DFT results

## Pd5PtSc6 (Immm)
r²SCAN results
λ_dip (reflectance): 440 nm
reflectivity at the dip: 19 %

## LaSn7Y2 (Cmmm)
r²SCAN results
ε2^inter(0.5 eV): 96
ε2^inter(0.75 eV): 65
ε2^inter(1 eV): 51
ε2^inter(1.25 eV): 43
ε2^inter(1.5 eV): 35
ε2^inter(2 eV): 24

## BIrPt (P21/m)
r²SCAN results
Fermi-level DOS including spin-orbit effects: 0.35 per eV per atom
cohesive energy with SOC: 6.11 eV/atom

## MnS8Ti4 (C2/m)
r²SCAN results
remark: metallic, and in good metals electrons carry most of the heat
bulk/shear modulus ratio: 1.51
longitudinal wave speed cL: 5.52 km/s
transverse sound velocity: 3.27 km/s
average elastic wave velocity vm: 3.63 km/s
θD: 405 K
κL,min: 0.94 W/m-K

## C3RuSc3 (Cmcm)
r²SCAN results
magnetization M: 0.05 μ_B/atom

## Ge2K2O6Zr (C2/m)
HSE results
calculated VBM–CBM gap: 4.81 eV

## B4FeNb5Ru10 (P4/m)
r²SCAN results
B 2p orbital occupancy per atom: 2.4
occupied B 2p band centre relative to EF: -4.57 eV

## NiRh3Ti8 (P4/mmm)
r²SCAN results
PDOS(EF) of titanium 3d orbitals per eV per atom of Ti: 0.47
PDOS(EF) of nickel 3d orbitals per eV per atom of Ni: 0.44
PDOS(EF) of rhodium 4d orbitals per eV per atom of Rh: 0.18